cubic InNiGe (indium nickel germanide) in F-43m, cubic, Ge<sub>In</sub><sup>0</sup>, 24-atom cell by DFT (PBEsol) -> average DOS within approximately ±0.4 eV of the Fermi level 0.380 states/eV per atom